| Crystal | Space group | Case | Method | Remark | E_surf [J m-2] |
|---|---|---|---|---|---|
| monoclinic FSeTl3 | P21/m | (100)-oriented surface, 15.2 Å film | MS0 | doubtful: it includes the strain energy of another functional's geometry | 0.16 |
| Mg7In2Ga2 | C2/m | (100) surface, 10.3 Å film | WC | doubtful: it includes the strain energy of another functional's geometry | 0.83 |
| corundum-type vanadium sesquioxide | - | (10-11)-oriented surface, 6.0 Å film | BEEF-vdW | doubtful: it includes the strain energy of another functional's geometry | 1.45 |
| L21 Pd2SnTm | - | (110)-oriented surface, 4.7 Å film | PBEsol+SOC | - | 0.88 |
| La3IrAu | Cmcm | (100) surface, 8.3 Å film | SevenNet-0 (machine-learned potential) | - | 0.63 |
| orthorhombic ordered Ga0.5Al0.5Sb | Pca21 | (110)-oriented surface, 10.6 Å film | TPSS | doubtful: it includes the strain energy of another functional's geometry | 0.65 |
| rhombohedral Br6Cs2HgSn | R-3 | (11-20)-oriented surface, 12.0 Å film | r2SCAN meta-GGA | - | 0.10 |
| rhombohedral AlCoLa2O6 | R-3 | (11-20)-oriented surface, 8.0 Å film | HISS | doubtful: it includes the strain energy of another functional's geometry | 1.57 |
| tetragonal BiOS2Te | P4/nmm | (101)-oriented surface, 11.3 Å film | DFT (PBEsol) | - | 0.43 |
| AgSbS2 | Pnma | (100) surface, 15.4 Å film | r2SCAN meta-GGA | - | 0.37 |
| orthorhombic Au2In6Pd | Immm | (001)-oriented surface, 20.6 Å film | SG4 | doubtful: it includes the strain energy of another functional's geometry | 0.83 |
| tetragonal Cr4FeNb5 | P4/mmm | (110)-oriented surface, 8.6 Å film | DFT (PBEsol) | - | 2.79 |
| hexagonal La2PtSe | P63/mmc | (11-20)-oriented surface, 8.2 Å film | PET-OMAD-S (machine-learned potential) | - | 0.78 |
| tetragonal AuNbRh | I4mm | (110)-oriented surface, 11.9 Å film | HISS | doubtful: it includes the strain energy of another functional's geometry | 1.75 |
| Hf2NbWC4 | C2/m | (010) surface, 7.9 Å film | MACE-MPA-0 (machine-learned potential) | - | 2.65 |
| orthorhombic MoW2 | Cmcm | (010)-oriented surface, 13.3 Å film | r2SCAN meta-GGA | - | 3.30 |